We ran hybrid DFT (HSE06) on indium on the boron site in cubic boron phosphide (electrically neutral) (remark: from a small supercell, whose images affect the defect strongly) and found that its distance from In to P (the 4 nearest P) is 2.30 Å and its stretching force constant between In and P (the 4 nearest P) is 15.1 eV/Å².